Computed values

We ran rev-vdW-DF2 on the reaction 31 Mo(s) + Mo((CH3)3CN)2(N(CH3)2)2(g) → 12 Mo2C(s) + 4 Mo2N(s) + 15 H2(g) (remark: this method missed its lab check, putting depositions too far uphill) and found that its electronic reaction energy is -6.05 eV, its reaction free energy with each gas at 1 bar (200 °C) is -17.39 eV, its reaction free energy with each gas at 1 bar (300 °C) is -19.00 eV and its reaction free energy with each gas at 1 bar (400 °C) is -20.66 eV.